Calculated properties

Crystal & System & Functional & Remark & Zinc-67 quadrupolar coupling C_Q [MHz] \\
\hline
InGaZnO$_{4}$ (amorphous) & Zn atom (bonded to 4 O at 1.91 to 2.11 Å), pristine structure from quench run 5 & r2SCAN with semicore states & such values missed their lab check; a learned potential made the glass & 25.1 \\